| crystal | symmetry | system | method | result |
|---|---|---|---|---|
| Sn4PtIr3Sr2 | P-4m2, no. 115 | - | DFT-r2SCAN | electric field gradient V_zz at Pt 10.9 ×10²¹ V/m²; (V_xx − V_yy)/V_zz at the Pt site 0.00 |
| MnMgLa2O6 | R-3, no. 148 | evaluated at temperature T = 600 K | r²SCAN+U | median mean free path of heat-carrying phonons 1.0 nm; median v_g (heat carriers) 2.3 km s⁻¹; median lifetime of the phonons responsible for heat conduction 0.56 ps |